Task: estimate the PBEsol result for dilithium peroxide (C2/m).
Answer: minimum distance from Li to any other atom 1.955 Å